Within rev-vdW-DF2//r2SCAN+rVV10, the reaction Hacac → C5H8O2* (in which its C bonds to the surface's N; Hacac = acetylacetone (enol)) on uncovered cubic TaN(100) in a distorted form (1.54 nm² cell) (remark: not checked against measurements; a structure isn't fully relaxed; its electronic state is in doubt; the ideal slab's distortion is peculiar to this cell) is found to have a reaction energy from the separated reactants to the adsorbed products of -1.90 eV.
The reaction O-H* + ZrCl4 → O-ZrCl3* + HCl at a full inhibitor layer of aniline (bound by aniline + OH* → C6H6N* + H2O; 4.2 per nm²), less one molecule per cell, on amorphous HfO2 with 6.7 OH per nm² (1.19 nm² cell, gas at 10 Pa) was studied in transition-state theory on optB88-vdW//r2SCAN+rVV10 (remark: not checked against measurements; one patch of a glass that a learned potential made; with estimated vibrations), where its Arrhenius activation energy of the surface reaction starting from the adsorbed state at 250 °C equals 1.13 eV, its log10(k/s⁻¹) from the adsorbed state at 250 °C equals 2.2, its log10 of the reverse rate constant in s⁻¹ at 250 °C equals 11.6 and its base-10 logarithm of the reactive sticking coefficient, 250 °C equals -0.4.
The reaction Hf(MeCp)2Me2 → Hf(MeCp)Me2* + MeCp* (Hf(MeCp)2Me2 = dimethylbis(methylcyclopentadienyl)hafnium) on bare Cu(111) (1.48 nm² cell) was studied in r2SCAN+rVV10 (remark: not checked against measurements), where its reaction energy from the separated reactants to the adsorbed products, with the surface annealed equals -1.25 eV.
The reaction C11H19O2* + H2 → Hthd + H* at a full inhibitor layer of 2,2,6,6-tetramethyl-3,5-heptanedione (enol) (bound by Hthd + OH* → C11H19O2* + H2O; 1.8 per nm²) on amorphous Al2O3 with 7.2 OH per nm² (1.11 nm² cell) was studied in HSE06-D3(BJ)//r2SCAN+rVV10 (remark: r2SCAN+rVV10 missed its lab check on layers' densities and losses; a higher saddle may lie on the way; crowded by its periodic images; one patch of a glass that a learned potential made; the slab has a lower form), where its activation barrier relative to the adsorbed state equals 1.94 eV and its transition-state level, with the zero of energy at the separated reactants equals 1.83 eV.
Within transition-state theory on rev-vdW-DF2//r2SCAN+rVV10, the reaction RuCpEt(CO)2 → Ru(C5H5)(CO)2* + Et* (RuCpEt(CO)2 = dicarbonyl(cyclopentadienyl)(ethyl)ruthenium) at a full inhibitor layer of aniline (bound by aniline → C6H6N* + ½ H2; 4.5 per nm²) on clean (100) surface of TiN (1.78 nm² cell, gas at 10 Pa) (remark: not checked against measurements; from a constrained structure, not a true saddle; the final products' energy is unknown; the inhibitors move aside, over an unknown barrier; with estimated vibrations) is found to have a log10 of the net rate per site in s⁻¹ at 150 °C, ignoring competing reactions of -51.0, a log10 of the net rate per site in s⁻¹ at 250 °C, ignoring competing reactions of -41.3 and a log10 of the net rate per site in s⁻¹ at 350 °C, ignoring competing reactions of -34.7.
Within transition-state theory on ωB97M-V//r2SCAN+rVV10, the reaction MoOCl4 → MoOCl4(Cl)* (in which the surface's Si-Cl bond parts, with what it took from the surface in brackets) on Cl-covered α-cristobalite SiO2(101) (Cl coverage 4.9 nm⁻²) (1.63 nm² cell, gas at 10 Pa) (remark: r2SCAN+rVV10 missed its lab check on sticking probabilities) is found to have an Arrhenius activation energy of the surface reaction starting from the adsorbed state at 250 °C of 1.68 eV, a log10(k/s⁻¹) from the adsorbed state at 250 °C of -4.8, a log10 of the reverse rate constant in s⁻¹ at 250 °C of 3.8 and a log10 of the forward rate per site in s⁻¹ at 250 °C, ignoring the reverse reaction of -13.3.
Within transition-state theory on rev-vdW-DF2//r2SCAN+rVV10, H2 adsorbed on a full inhibitor layer of pivalic acid (bound by tBuCOOH → C5H9O2* + ½ H2; 3.8 per nm²) on clean Ru(0001) surface (1.57 nm² cell) (remark: r2SCAN+rVV10 missed its lab check on layers' densities and losses; a bond of the adsorbed molecule is much longer than in the gas) is found to have an Arrhenius activation energy for molecular desorption (250 °C) of 0.41 eV, a log10 of the molecular desorption rate constant in s⁻¹ at 150 °C of 10.1, a log10 of the molecular desorption rate constant in s⁻¹ at 250 °C of 11.0, a log10 of the molecular desorption rate constant in s⁻¹ at 350 °C of 11.6 and a log10 of the molecular desorption rate constant in s⁻¹ at 450 °C of 12.1.
The reaction Si(NCO)4 → SiC4N4O4* (in which the surface's Si-N bond parts) on amorphous Si3N4 with surface densities of 4.3 NH2 and 4.3 NH per nm² (1.16 nm² cell) was studied in ωB97M-V//r2SCAN+rVV10 (remark: not checked against measurements; its edge-sharing tetrahedra may be unusually reactive; one patch of a glass that a learned potential made; the reference surface relaxed to a lower form; the slab has a lower form; the surface rearranged as it relaxed), where its reaction energy from the separated reactants to the adsorbed products equals -2.02 eV.
The reaction HfCl4 → HfCl3* + Cl* at a full inhibitor layer of 1-octanethiol (bound by OctSH → C8H17S* + ½ H2; 6.1 per nm²) on bare W(110) (1.48 nm² cell) was studied in r2SCAN+rVV10 (remark: an unconfirmed saddle), where its Bader charge on the reacting Hf atom in the transition state equals 1.95 e and its Bader charge on the reacting Cl atom in the transition state equals -0.63 e.
The reaction O-H* + HfCl4 → O-HfCl3* + HCl at a full inhibitor layer of aniline (bound by aniline + OH* → C6H6N* + H2O; 3.3 per nm²) on hydroxylated hexagonal La2O3(0001) (10.0 OH/nm²) (1.20 nm² cell, gas at 10 Pa) was studied in transition-state theory on ωB97M-V//r2SCAN+rVV10 (remark: not checked against measurements; from a constrained structure, not a true saddle; the slab has a lower form; the surface has many forms, and lower ones may exist; with estimated vibrations), where its log10 of the net rate per site in s⁻¹ at 150 °C, ignoring competing reactions equals -9.1, its log10 of the net rate per site in s⁻¹ at 250 °C, ignoring competing reactions equals -7.2 and its log10 of the net rate per site in s⁻¹ at 350 °C, ignoring competing reactions equals -5.9.
Within optB88-vdW//r2SCAN+rVV10, the reaction C2H5* + H2 → C2H6 + H* at a full inhibitor layer of iodoethane (bound by EtI → C2H5* + I*; 2.6 per nm²) on clean Mo(110) surface (1.54 nm² cell) (remark: r2SCAN+rVV10 missed its lab check on layers' densities and losses) is found to have a reaction energy from the separated reactants to the adsorbed products of -0.86 eV, a net reaction energy with reactants and products at infinite separation of -0.50 eV and a reaction energy for desorption of the gaseous product of 0.36 eV.
The reaction NiCp2 → NiC10H10* (in which the surface's Si-Si bond parts; NiCp2 = bis(cyclopentadienyl)nickel) on dimerized Si(100)-(2×1) surface saturated with one H atom per dimer atom (1.18 nm² cell, gas at 10 Pa) was studied in transition-state theory on r2SCAN+rVV10 (remark: this method missed its lab check on sticking probabilities; a spin crossing wasn't calculated; its electronic state is in doubt; with estimated vibrations), where its base-10 logarithm of the Arrhenius A factor for reaction from the adsorbed precursor state in s⁻¹ at 250 °C equals 11.8 and its log10(k/s⁻¹) from the adsorbed state at 250 °C equals -5.6.